At the DFT (r2SCAN) level, HfSiO4 [No. 141] (element: Hf) shows an avg. screening shift (Hf 4f7/2) of 2.15 eV.